Computed values

According to r2SCAN, Sr- and Mo-codoped o-ZrO2 (Pca2₁), Sr at 3.12% and Mo at 3.12% of the cation sublattice (stress-free, Zr30SrMoO64 SQS supercell, one configuration) (remark: not checked against measurements) has an orientationally averaged ε_∞ of 5.10. At the r2SCAN-D4//PBE0-D3(BJ) level, the gas-phase reaction SiHBr3 → SiBr2 + HBr (remark: not checked against measurements) shows a heat of reaction, ΔH, at 298 K of 226.4 kJ mol⁻¹.